Simulation summary

[PBEsol] CaIrAl4Si2 (P4/mmm), +2.4% shear strain between [100] and [001]: density of states within about 0.2 eV of the Fermi level = 0.202 states/eV per atom, energy relative to the unstrained cell = 1.880 meV/atom, shear stress = 1.402 GPa
[HSE06] Cu5 Ni1 Rh4 (P3m1, No. 156), on the lattice of Co4NiCu5: density of states within about 0.2 eV of the Fermi level = 0.390 states/eV per atom, spin polarisation near the Fermi level = -10.68 %, largest spin moment on one atom = 1.003 μB
[vdW-DF-cx] N1 O1 Sn6 (R-3, No. 148), on the lattice of V6NO: density of states within about 0.2 eV of the Fermi level = 0.451 states/eV per atom
[r2SCAN] Ag6 Co1 (R-3m, No. 166): density of states within about 0.2 eV of the Fermi level = 0.314 states/eV per atom, spin polarisation near the Fermi level = -11.37 %, largest spin moment on one atom = 2.027 μB
[SOGGA11] Cr2 Ti3 (R-3m, No. 166): density of states within about 0.2 eV of the Fermi level = 1.004 states/eV per atom
[GAM] Ge1 Hf3 Si2 V3 (P-62m, No. 189): density of states within about 0.2 eV of the Fermi level = 0.981 states/eV per atom
[r2SCAN] D019 MoIr3, +1.5% uniaxial strain along [1-100]: density of states within about 0.2 eV of the Fermi level = 0.589 states/eV per atom, energy relative to the unstrained cell = 5.087 meV/atom, uniaxial stress, positive in tension = 7.663 GPa
[LDA (VWN)] TaSn2S6 (C2/m): density of states within about 0.2 eV of the Fermi level = 0.196 states/eV per atom
[r2SCAN+rVV10] C1 Fe6 Si2 (P-62m, No. 189), spins ferromagnetic: density of states within about 0.2 eV of the Fermi level = 0.372 states/eV per atom, spin polarisation near the Fermi level = -61.51 %, largest spin moment on one atom = 2.399 μB
[BLYP] Pt1 Si2 Ti1 (Pmmm, No. 47): density of states within about 0.2 eV of the Fermi level = 0.556 states/eV per atom, mean Fermi velocity = 4.562 10⁵ m/s
[PBEsol+SOC] Fe7 Ni2 (P-3m1, No. 164), +3.6% biaxial strain in the (0001) plane: density of states within about 0.2 eV of the Fermi level = 1.098 states/eV per atom, largest spin moment on one atom = 2.663 μB, largest orbital moment on one atom, in size = 0.064 μB
[TPSS] Zr3Pd2NiAl3 (P-62m), +0.5% uniaxial strain along [11-20]: density of states within about 0.2 eV of the Fermi level = 0.486 states/eV per atom